Q: What does SevenNet-l3i5+D3(BJ) (machine-learned potential) give for 2H-SnS2 [P-3m1] (-1.5% uniaxial strain along [1-100])?
A: The strain energy is 1.592 meV/atom and the σ (uniaxial, tension positive) is -1.513 GPa.